{"formula": "Au2ZnSnS4", "sg": "I-42m", "xc": "r²SCAN", "remark": "doubtful: two programs disagree under PBEsol", "c lattice constant [Å]": 11.78}
{"formula": "YPdSb2", "sg": "P4/nmm", "xc": "PBEsol+SOC", "mean density of states in a window of roughly ±0.4 eV centred on EF [states/eV per atom]": 0.547}
{"formula": "Pd3Cu7", "sg": "C2/m", "case": "-2.4% uniaxial strain along [001]", "xc": "r²SCAN", "mean density of states in a window of roughly ±0.2 eV centred on EF [states/eV per atom]": 0.293, "strain energy per atom [meV per atom]": 4.591, "uniaxial stress σ (positive in tension) [GPa]": -5.014}
{"formula": "W2Ru5Ir", "sg": "Amm2", "xc": "GGA-PBEsol", "remark": "without LO-TO splitting", "highest phonon wavenumber at q = 0 (without LO–TO splitting) [1/cm]": 246}
{"formula": "Ba4Pt", "sg": "Pm-3m", "case": "(001) in-plane biaxial strain of +1.5%, no out-of-plane cell relaxation", "xc": "optB88-vdW", "calculated band-gap energy [eV]": 0.00}
{"formula": "Ge2TeS3", "sg": "C2", "case": "+1% uniaxial strain along [010]", "xc": "AM05", "conduction-band effective mass [m_e]": 0.88}
{"formula": "VCr7", "sg": "I4/mmm", "case": "at p = 2 GPa", "xc": "HISS", "mean density of states in a window of roughly ±0.2 eV centred on EF [states/eV per atom]": 0.406}
{"formula": "La4AgS7", "sg": "C2/m", "case": "+1.2% biaxial strain in the (010) plane", "xc": "PET-OMat-S (machine-learned potential)", "strain energy per atom [meV per atom]": 2.031, "average of the two in-plane principal stresses (tension taken as positive) [GPa]": 1.051}
{"formula": "V2AuAl", "sg": "I4/mmm", "xc": "PET-MAD-S 1.6 (machine-learned potential)", "VRH shear modulus G [GPa]": 78.55, "E_Hill [GPa]": 203.9, "elastic stiffness c11 [GPa]": 224.1, "elastic stiffness c12 [GPa]": 178.8, "elastic stiffness c13 [GPa]": 99.01, "elastic stiffness c33 [GPa]": 312.3}
{"formula": "TaZn3", "sg": "I4/mmm", "xc": "MACE-MPA-0 (machine-learned potential)", "bulk modulus B0 [GPa]": 142}
{"formula": "Zr2Te", "sg": "Cmcm", "case": "(010) in-plane biaxial strain of +1.5%", "xc": "HSE", "calculated band-gap energy [eV]": 0.00}
{"formula": "Cd3Dy", "sg": "I4/mmm", "case": "uniaxially strained by -2.4% along [110]", "xc": "GGA-PBEsol", "volume per atom [Å^3/atom]": 22.1}
{"formula": "LuMn2Sn2", "sg": "I4/mmm", "xc": "HSE", "remark": "not the ground state", "net magnetization [μ_B/atom]": 0.00}
{"formula": "Sc5Ga3N8", "sg": "P2/m", "xc": "GGA-PBEsol", "volume per atom [Å^3/atom]": 10.6}
{"formula": "Ti5Ta", "sg": "P-62m", "case": "uniaxially strained by +2.4% along [0001]", "xc": "HSE12s", "mean density of states in a window of roughly ±0.2 eV centred on EF [states/eV per atom]": 1.070, "strain energy per atom [meV per atom]": 7.679, "uniaxial stress σ (positive in tension) [GPa]": 5.799}
{"formula": "Mg3CdHgSeTe4", "sg": "Cm", "xc": "GGA-PBEsol", "calculated band-gap energy [eV]": 1.02}
{"formula": "MnPt2Co3", "sg": "C2/m", "case": "uniaxially strained by -0.75% along [010]", "xc": "HISS", "calculated band-gap energy [eV]": 0.00}
{"formula": "LiMgAsO4", "sg": "I-4", "xc": "GGA-PBEsol", "remark": "without LO-TO splitting", "highest phonon wavenumber at q = 0 (without LO–TO splitting) [1/cm]": 804}
{"formula": "Mo7Co6", "sg": "R-3m", "case": "uniaxially strained by +4.5% along [1-100]", "xc": "CHGNet 0.3.0 (machine-learned potential)", "volume per atom [Å^3/atom]": 13.4}
{"formula": "Ba4SrMgN2Bi2", "sg": "Cmmm", "xc": "GGA-PBEsol", "E_form [eV/atom]": -0.83}
{"formula": "CrVF6", "sg": "R-3", "case": "fixed CrMoF6 cell", "xc": "HSE", "calculated band-gap energy [eV]": 3.71}
{"formula": "AgCuCoSn", "sg": "Pmmm", "xc": "rVV10", "mean density of states in a window of roughly ±0.2 eV centred on EF [states/eV per atom]": 0.729, "⟨vF⟩ [10⁵ m/s]": 3.421}
{"formula": "Pt7Al", "sg": "Fm-3m", "xc": "PET-OMAD-S (machine-learned potential)", "speed of sound (longitudinal, polycrystalline) [km/s]": 4.175, "polycrystalline transverse sound velocity [km/s]": 1.871, "Debye temperature ΘD from the average sound velocity [K]": 255.9}
{"formula": "BTe", "sg": "Fmm2", "xc": "r2SCAN+D4", "volume per atom [Å^3/atom]": 21.1}